beta-InSe (P6₃/mmc)
functional: r2SCAN+rVV10
largest principal value of the lattice thermal conductivity tensor at 300 K from r²SCAN with van der Waals interactions: 10.5 W m⁻¹ K⁻¹

cotunnite-type SrH₂ (Pnma)
functional: HSE06
theoretical E_gap: 4.1 eV

karrooite (MgTi2O5) (Cmcm)
functional: HSE06+D3
theoretical E_gap: 4.6 eV
lab value: band gap 3.6 eV (298 K)

LaIrGeSi2 (I4mm)
functional: the Boltzmann equation for a metal (r2SCAN, scaled by Ziman's formula, with PBEsol's spin-orbit correction)
Ziman resistivity ρe-ph at T = 77 K (r²SCAN plus SOC correction, if any): 4.04 μΩ cm

Pd2Zn (I4/mmm)
functional: r2SCAN
twice the first moment of the Eliashberg function α²F(ω): 33.2 meV²
ω_log (r2SCAN, with any SOC correction): 14.5 meV

Y₂SiS (I4₁/amd)
functional: r2SCAN
remark: without scattering by electrons; metallic, and in good metals electrons carry most of the heat; the lattice part leaves out scattering by electrons, so may be too high
electronic thermal conductivity at 300 K from the Wiedemann–Franz law (PBEsol): 23.00 W m⁻¹ K⁻¹
BTE-calculated LTC along the a axis at 300 K using r2SCAN: 16.22 W m⁻¹ K⁻¹
κL along b at 300 K (r2SCAN, phonon BTE): 16.22 W m⁻¹ K⁻¹
c-axis phonon thermal conductivity κph at T = 300 K (Boltzmann transport equation, r²SCAN meta-GGA): 12.17 W m⁻¹ K⁻¹
r2SCAN-BTE orientationally averaged lattice thermal conductivity at 300 K in the isotopically pure limit: 14.93 W m⁻¹ K⁻¹
maximum directional lattice thermal conductivity at 300 K from the Boltzmann transport equation with r2SCAN: 16.22 W m⁻¹ K⁻¹

Sn₄S₅(231) slab (I4/m)
functional: r2SCAN+rVV10
surface energy γ: 0.3 J m⁻²

MoLuO₄ (P2/c)
functional: HSE06
volume per atom: 12 Å³ per atom

ZnNi₂Ca₂(001) slab (Immm), non-spin-polarized
functional: r2SCAN
surface energy γ: 0.8 J m⁻²

Si2BP (I-42d)
functional: r2SCAN
formation energy: -0.2 eV/atom

ordered LiIn₀.₅Al₀.₅Te₂ (I4̄), temperature: 300, mass of: Li, mass: 63.5
functional: Boltzmann equation in r2SCAN, with Li's mass set to 63.5
orientation-averaged phonon thermal conductivity at 300 K from the Boltzmann transport equation using r²SCAN and a modified mass for one element: 3.20 W m⁻¹ K⁻¹
largest eigenvalue of κ_lat (r2SCAN, phonon BTE, T = 300 K, one element's mass altered): 3.72 W m⁻¹ K⁻¹
lattice thermal conductivity along the least conductive direction at 300 K (BTE, r2SCAN, one element's atomic mass modified): 2.94 W m⁻¹ K⁻¹
κ_lat anisotropy ratio (max/min) at 300 K from the r2SCAN phonon BTE with mass substitution on a single element: 1.26
orientationally averaged lattice thermal conductivity κl at 300 K with monoisotopic elements and mass substitution on one species (Peierls–Boltzmann equation, r2SCAN): 3.25 W m⁻¹ K⁻¹
mean fractional linewidth ⟨Γ/ω⟩ at T = 300 K from the phonon BTE (r2SCAN, one element assigned a different mass): 1.35 %

rock-salt MnO, start: HSE06
functional: G₀W₀@HSE06
Eg (G0W0/HSE06): 3.71 eV
G0W0/HSE06 lowest spin-allowed direct bandgap: 4.32 eV
spin splitting of the conduction band edge (HSE06+G0W0): 0.00 eV
valence band edge spin splitting (HSE06+G0W0): 0.00 eV
lab value: band gap 3.6 eV (298 K)

GaCrTeO6 (P42nm), temperature: 300, mass of: Te, mass: 61.0
functional: Boltzmann equation in r2SCAN+U, with Te's mass set to 61
remark: without scattering by spins
b-axis lattice thermal conductivity κl at T = 300 K from Boltzmann transport theory in r2SCAN+U, with one element assigned a different mass: 25.57 W m⁻¹ K⁻¹
κL along c at 300 K (r2SCAN+U BTE, modified mass for one element): 30.56 W m⁻¹ K⁻¹

ordered Ge₀.₁₂₅Si₀.₈₇₅O₂ (P3₁21)
functional: HSE06
theoretical band gap including spin-orbit coupling: 7.30 eV

Cu₈KAs₄ (I4/m)
functional: r2SCAN
bulk modulus K: 74 GPa

Cu₂MgP₂O₈ (P2₁/c)
functional: HSE06
theoretical Eg (direct): 3.97 eV
density: 3.58 g/cm3
decomposition energy ΔEd (compound minus competing phases): -11 meV per atom